Computed values

O5 Pd1 Te2 [C2/c], $\mathrm{O_{i}}^{0}$, calculated in a cell of 32 atoms | TASK | calculated widest gap near the Fermi level 0.849 eV | calculated gap between filled and empty levels 0.849 eV
Au8 Ca3 Si3 [P$\bar{1}$], $\mathrm{V_{Au}}^{0}$ (site 2 of 4), calculated in a cell of 28 atoms | HISS | density of states within about 0.4 eV of the Fermi level 0.307 states/eV per atom
I1 Sb1 Zn1 [Cmcm], $\mathrm{I_{Zn}}^{0}$, 30 atoms per supercell, pure elements as reference | rVV10 | defect formation energy 1.4 eV
Al2 La2 Se1, (11$\bar{2}$0)-oriented film, thickness t ≈ 9 Å (ordered-cell indices), Lu substitution at the outermost La sites | r²SCAN | calculated band gap 0.0 eV
Ir3 V2 Zn1 [P4/mmm] | PET-OMat-S (machine-learned potential) | lowest optical phonon at the zone centre (negative if imaginary) 66.26 cm⁻¹
Pt1 Ru6 Ta5 [Immm], (010) slab, 10.2 Å slab | HSE | density of states within about 0.2 eV of the Fermi level 0.335 states/eV per atom
Al1 Ga1 In1 P3 [Cmc2$_{1}$], (110) slab, 3.9 Å slab | PBEsol+D3(BJ) | ionization potential 5.6 eV
silicon diselenide [P2$_{1}$/c] | PET-OMAD-S (machine-learned potential) (remark: doubtful: it includes the strain energy of another functional's geometry) | energy of formation -0.4 eV per atom [lab value: SiSe2 (phase not stated): formation enthalpy = -177.6 kJ/mol (single crystal, 298.15 K, fluorine combustion calorimetry)]
Au8 Sn1 Zn2 [C2/m] | SevenNet-l3i5 (machine-learned potential) | shear modulus (Hill average) 4.99 GPa | Young's modulus (Hill average) 14.71 GPa | Poisson's ratio (Hill average) 0.473 | longitudinal speed of sound in a polycrystal 2.528 km/s | transverse speed of sound in a polycrystal 0.573 km/s | elastic Debye temperature 74.22 K
Al1 Ba1 F1 Si1 [P4/nmm], (100) slab, 12.6 Å slab | r²SCAN+D4+SOC | electron affinity 3.2 eV
Bi1 Cu3 S4 [Pmn2$_{1}$] | PET-OMAD-S (machine-learned potential) | lowest optical phonon at the zone centre (negative if imaginary) -60.33 cm⁻¹
Ca1 Cu2 Zn2 [I4/mmm], $\mathrm{V_{Ca}}^{0}$, calculated in a cell of 25 atoms | r²SCAN | mean outward shift of the defect site's first shell of neighbours -0.017 Å | largest shift of a host atom 0.054 Å
Al2B2P3Sb [R3m], neutral P-on-Al antisite (3-fold site), 32-atom cell, from the pure elements | r²SCAN | defect formation energy 2.7 eV
In5 Se6 [C2/m], $\mathrm{Ga_{In}}$ (site 2 of 3), 1 of 15 replaced | TM (remark: doubtful: it includes the strain energy of another functional's geometry) | substitution energy 0.3 eV
BaMg4In8 [C2/m], neutral N interstitial, 26-atom cell | GGA-PBEsol | largest shift of a host atom 0.506 Å
Al1 Cu1 La1 Si2 [I$\bar{4}$m2] | GGA-PBEsol | lowest optical phonon at the zone centre (negative if imaginary) 87.76 cm⁻¹